Computed values

Fe3Ni3Sb2As (P-6) by PBEsol+SOC (remark: not the ground state; doubtful: it includes the strain energy of another functional's geometry) → mixing energy relative to FeNiAs and FeNiSb in the P-62m structure -13.70 meV per atom